With r2SCAN, we obtain for Cu2MgSiSe4 (space group I-4) a shear modulus of 26 GPa and a Young's modulus of 69 GPa.
With PBEsol, we obtain for Na3Mg3Zr7NbN14 (space group R3) a shear modulus of 124 GPa and a Young's modulus of 300 GPa.
Calculations on Cr5B3 (space group I4/mcm) with r2SCAN yield a shear modulus of 216 GPa and a Young's modulus of 526 GPa.
With r²SCAN+U, we obtain for Zn2Mn2Nb2O9 (space group P-3c1) a shear modulus of 52 GPa and a Young's modulus of 139 GPa.